Computed values

nickel monoaluminide in Pm-3m, no. 221, rhodium impurity atoms dissolved, rich conditions defined by equilibrium with the elemental solids or by vacancy formation energies falling to zero, other intermetallic or compound phases disregarded
functional: r²SCAN
remark: this method missed its lab check; this route is in doubt
Q (V_Al mechanism, equilibrium, Ni-rich, from the most stable site): 3.64 eV
activation energy for Al-vacancy-mediated diffusion at equilibrium under Al-rich conditions, referenced to the most stable site: 6.81 eV